DFT results

| crystal | space group | system | functional | remark | result |
|---|---|---|---|---|---|
| a-InGaZnO4 at a low density of 5.53 g/cm³ | - | In atom (neighbours O at 2.07, 2.09, 2.28, 2.37 and 2.37 Å; nearest metal Zn at 3.14 Å; 2.11 Å from the defect) with the most spin in its sphere at an O vacancy (charge +1; the missing O was bonded to 2 In and 1 Zn; nearest metals In at 2.1 Å, In at 2.1 Å, Zn at 2.7 Å, Zn at 3.6 Å and Zn at 3.7 Å) | LAK on r²SCAN geometries | not checked against measurements; a learned potential made the glass; it may ionize in a larger cell; the isotropic part lacks core polarization; this form is never the stable one in HSE06 | ¹¹⁵In Fermi contact hyperfine coupling 2351 MHz; smallest-magnitude principal value of the ¹¹⁵In hyperfine tensor 2298 MHz; ¹¹⁵In hyperfine coupling tensor principal component (intermediate in magnitude) 2301 MHz; largest-magnitude eigenvalue of the In-115 hyperfine matrix 2453 MHz |
| bare (110) face of tungsten | - | reaction HfCp(NMe2)3 → Hf(C5H5)(NMe2)2* + NMe2* (HfCp(NMe2)3 = (cyclopentadienyl)tris(dimethylamido)hafnium) at a full inhibitor layer of methanethiol (bound by MeSH → CH3S* + ½ H2; 8.1 per nm²), less one molecule per cell,, 1.48 nm² periodic slab, gas held at 10 Pa | transition-state theory on r²SCAN+rVV10 | not checked against measurements; from a constrained structure, not a true saddle; the reference layer relaxed to a lower form; with estimated vibrations | log10 A (s⁻¹), reaction from the adsorbed state, 250 °C 8.2; log10(k/s⁻¹) from the adsorbed state at 250 °C -39.9 |
| cyclo[CH2CH2CHCHCH]* → CpH* + H* on Ru(10-15) | - | - | r²SCAN+rVV10//rev-vdW-DF2 | the same calculation in rev-vdW-DF2 missed its lab check | forward activation barrier from the adsorbed reactant 0.14 eV |
| amorphous In-Zn oxide (In:Zn = 2:1) | - | In atom (bonded to 4 O; 2.74 Å from the defect) at interstitial H (charge -1; as H on metal; nearest metals In at 1.8 Å, In at 2.1 Å, In at 2.7 Å, Zn at 3.1 Å and Zn at 3.4 Å) | DFT (r2SCAN) | such values missed their lab check, which had only other elements; a learned potential made the glass; usually not the lowest form at this charge; the sign means little, as η is near 1 | ¹¹⁵In quadrupolar coupling constant C_Q -195 MHz; EFG asymmetry parameter η 0.94 |
| polar o-ZrO2 co-doped on the cation sublattice with Y (3.12%) and V (3.12%) | - | zero stress, single Zr30YVO64 SQS, single domain, axis 1 ∥ long axis, axis 3 ∥ P (fluorite reference) | DFT-LDA | not checked against measurements | elastic stiffness C44 80 GPa; elastic stiffness C55 82 GPa; elastic stiffness C66 117 GPa |
| gas-phase reaction AlMe2(NHiPr) → AlMe2(NH2) + propene | - | - | r²SCAN-D4//PBE0-D3(BJ) | not checked against measurements | reaction enthalpy at 298 K 64.6 kJ mol⁻¹ |
| 5-atom Mo cluster on the Cu(100) surface | - | without surface reaction | RPBE | the same calculation in r2SCAN+rVV10 missed its lab check; rests on an intact structure that is metastable against reacting with the surface | energy of the heaped or upright form less the flat-lying form -0.49 eV |
| α-arsenic tritelluride | - | C_As, Wyckoff letter i, multiplicity 4, bonded to 3 Te, mean bond length 2.67 Å | DD-RSH-CAM | a lower state may be missing; this method missed its lab check | most positive thermodynamically stable charge state 1 e; lower end of the stable charge-state range 0.00 e |
| vapor-phase conversion of Nb(CH3)3Cl2 and AlH3 into NbH(CH3)2Cl2 and AlH2(CH3) by exchange of ligands | - | - | transition-state theory with Eckart tunneling on PBE0-D3(BJ)//ωB97X-D3(BJ) | not checked against measurements; overstated, as the saddle lies below the reactants | decadic logarithm of the reaction rate constant in cm³ per molecule per second at 100 °C in the high-pressure limit -9.4; decadic logarithm of the reaction rate constant in cm³ per molecule per second at 200 °C in the high-pressure limit -9.3; decadic logarithm of the reaction rate constant in cm³ per molecule per second at 300 °C in the high-pressure limit -9.3; decadic logarithm of the reaction rate constant in cm³ per molecule per second at 400 °C in the high-pressure limit -9.5 |
| thermal atomic layer deposition of Al3Ti on the aluminum-terminated (110) surface of Al3Ti from Ti(CH3CH(CH3)O)4 followed by Al(C2H5)3 | - | doses: 10 Pa for 2 s then 100 Pa for 10 s, with 5 s purges | a mean-field microkinetic model on RPBE//rev-vdW-DF2 (worse than guessing on published processes) | this model missed its lab check; the model has no sink for the precursor's carbon, so any that stays limits growth; saturation is unsure, as dense layers rebuild the surface; no growth of Al3Ti, with solid TiC favoured; that may be false, as this functional puts deposition too far uphill | net areal density of Al atoms added per cycle at 100 °C 0.00 atoms/nm²; net areal density of Ti atoms added per cycle at 100 °C 0.00 atoms/nm² |
| ZrO2:La (Pca2₁, La on 12.5% of cation sites, 3.12% of O sites vacant for charge balance), dopants filling adjacent (010) cation planes in turn | - | stress-free Zr28La4O62 supercell, uniform polarization switching with interchange of the polar and nonpolar layers | r²SCAN+rVV10 | - | volume per cation site (TS) 35.36 Å³; calculated E_gap (at the transition state) 4.0 eV |
| the gas-phase dissociation MgH(tBu) → Mg(tBu) + H | - | - | B2GP-PLYP-D3(BJ)//ωB97X-D3(BJ) | not checked against measurements | bond strength (BDE, 0 K) 2.74 eV |
| the reaction Al(C2H5)(dmap)* → Al(C2H5)* + dmap* on Al-terminated θ-CuAl2(001) | - | dmap: 1-dimethylamino-2-propoxide | RPBE//rev-vdW-DF2 | this method puts whole depositions too far uphill | surface reaction energy ΔE, each adsorbate in its own cell 0.31 eV |
| gas-phase dissociative electron attachment e⁻ + InMe2(SMe) → InMe(SMe) + CH3⁻ | - | - | B2GP-PLYP-D3(BJ)//ωB97X-D3(BJ) | not checked against measurements | thermochemical reaction threshold ΔE(0 K) 2.63 eV |
| quartz (silica) | #154 | (C_O–C_O) defect complex, charge -1, spin 1/2, about C1 symmetry, nucleus: Si with 3 O at 1.63 to 1.66 Å and 1 C at 1.80 Å, 2.83 Å from the atom with the most spin | hybrid DFT (HSE06) | the isotropic part lacks core polarization | ²⁹Si principal hyperfine coupling constant (smallest in magnitude) 20.7 MHz; median-magnitude eigenvalue of A(²⁹Si) 28.7 MHz; ²⁹Si A-tensor eigenvalue of greatest magnitude 29.1 MHz |
| monoclinic (P21/c) HfO2 with La on 6.25% of the cation sites and compensating vacancies on 1.56% of the O sites | - | stress-free, one quasi-random Hf30La2O63 cell | HSE06 on r²SCAN+rVV10 geometries | not checked against measurements | HOMO energy relative to the polar Pca2_1 phase, anion-aligned 0.00 eV; E_CBM − E_CBM(polar Pca21 phase), aligned at the anions 0.09 eV |